Computed values

We ran PET-MAD-S 1.6 (machine-learned potential) on LaI3 [P63/m] and found that its lowest optical phonon at the zone centre (negative if imaginary) is 50.27 cm⁻¹.
When Fe6 Ge6 Nb1 [P6/mmm] is calculated with DFT (PBE), the net magnetic moment is 0.91 μB/atom.
When defect chalcopyrite ZnIn2Te4 (+1% (001) biaxial strain) is calculated with PET-OMAD-S (machine-learned potential), the volume is 33.0 Å³/atom.
We ran r2SCAN+D3(BJ) on cubic BaF2 (remark: doubtful) and found that its lowest optical phonon at the zone centre (negative if imaginary) is 195.9 cm⁻¹.
We ran PBE0 on RbCd4P3 [R-3m] (on the lattice of KCd4P3) and found that its theoretical band gap is 1.15 eV.
When Cd1 O5 Zn4 [Cm] (-1.6% (001) biaxial strain) is calculated with DFT (PBEsol), the energy relative to the unstrained cell is 2.574 meV/atom and the mean in-plane stress, positive in tension is -1.941 GPa.
We ran DFT (PBE) on Cl1 Ni2 P1 [P4mm] (remark: doubtful: it includes the strain energy of another functional's geometry) and found that its formation energy is -0.12 eV/atom.
When Cl4 Cs6 O1 [R-3c] (-2% (0001) biaxial strain) is calculated with PW91, the theoretical band gap is 2.16 eV.